Computed values

Cd2GeAs4 (Pnma, no. 62) by HSE06+SOC => intrinsic electrical conductivity in the a direction divided by the relaxation time at room temperature 1.9e-06 ×10¹⁸ per Ω m s
YCu2ScO2Se2 (P4mm, no. 99) by HSE06+SOC => intrinsic σ/τ at 900 K 2.2e-05 ×10¹⁸ per Ω m s
ZnSnP14 (Pnma, no. 62) by r²SCAN+SOC (remark: The undoped crystal's own electrons and holes change the coefficient by 10 μV/K or more up to 10¹⁸ per cm³ at 900 K, and the second set's often at heavier doping and lower temperature too. Those values hang on the gap, and on giving electrons and holes the same relaxation time. r2SCAN usually makes a gap too narrow. In the DFT code and without spin-orbit coupling, HSE06 gives these bands a gap of 1.88 eV) => intrinsic σ/τ at 600 K 1.1e-05 ×10¹⁸ per Ω m s
Cu2CdSnSe2S2 (Fmm2, no. 42) by HSE06+SOC => intrinsic electrical conductivity in the a direction divided by the relaxation time at 600 K 0.0012 ×10¹⁸ per Ω m s, intrinsic electrical conductivity in the a direction divided by the relaxation time at 900 K 0.033 ×10¹⁸ per Ω m s, intrinsic σ/τ along b at 600 K 0.0013 ×10¹⁸ per Ω m s, intrinsic σ/τ along b at 900 K 0.036 ×10¹⁸ per Ω m s, intrinsic σ/τ along c at 600 K 0.0014 ×10¹⁸ per Ω m s, intrinsic σ/τ along c at 900 K 0.038 ×10¹⁸ per Ω m s